First-principles data

crystal	symmetry	system	theory	result
monoclinic Zr<sub>3</sub>Sb<sub>2</sub>O<sub>10</sub>	Pc	-	DFT (r2SCAN)	atomic volume 12.3 Å^3/atom
monoclinic Sr<sub>4</sub>Sb<sub>2</sub>O<sub>9</sub>	P2<sub>1</sub>/c	start: r²SCAN	G0W0@r2SCAN	lowest direct E<sub>g</sub>^QP (G0W0 from r2SCAN) 4.03 eV; direct QP gap minus fundamental QP gap (G_0W_0 from r2SCAN) 0.12 eV
rutile-type ZrO<sub>2</sub>	P4<sub>2</sub>/mnm	(110) face	DFT (r2SCAN)	ionisation energy 7.46 eV
orthorhombic Al<sub>5</sub>N<sub>6</sub>	Imm2	-	GW (G0W0@HSE06)	calculated energy gap 2.74 eV